Crystal	Symmetry	System	Theory	Remark	²⁹Si isotropic hf coupling (Axx + Ayy + Azz)/3 [MHz]	Anisotropic part b of the silicon-29 hyperfine interaction (where A∥ = a + 2b) [MHz]
4H-silicon carbide	#186	complex of O at an interstitial site and the C self-interstitial, 4H polytype, charge +1, spin 1/2, about Cs symmetry, nucleus: Si with 3 C at 1.72 to 1.79 Å and 1 O at 1.74 Å, 1.72 Å from the atom with the most spin	DD-PBE0 on HSE06 geometries	the isotropic part lacks core polarization	31.5	1.00
diamond cubic silicon	-	complex of O at an interstitial site and N at an interstitial site, charge 0, spin 1/2, about Cs symmetry, nucleus: Si with 1 N at 1.75 Å and 3 Si at 2.32 to 2.42 Å, 2.72 Å from the atom with the most spin	HSE06	this charge is never the stable one; the isotropic part lacks core polarization	-36.1	-1.65